Calculated properties

Measurements on AgBr (phase not stated) find a smallest direct gap of 4.44 eV (4.2 K, exciton peak plus binding energy, optical absorption).
Q: What does PW91 give for wurtzite AgBr (P63mc)?
A: The calculated smallest direct gap is 1.113 eV.